DFT results

bare monoclinic HfO2(001), surface Hf atom (bonded to 6 O, and to F of the adsorbate; 1.2 Å below the adsorbate-free surface's top heavy atom) beside reacted NF3 (split into N (on O) and 3 × F (on Hf)), coverage 0.95 per nm² by r2SCAN ΔSCF on r2SCAN+rVV10 geometries (remark: its lab check passed, but had no case like this; the surface is metastable, as it has a lower form; its calibration, in a metal, may not carry over; other products may be lower; less sure for a transition metal in a compound) -> core-level Hf 4f7/2 binding energy (from the vacuum level of the adsorbate-free surface, calibrated to one measured line) 22.22 eV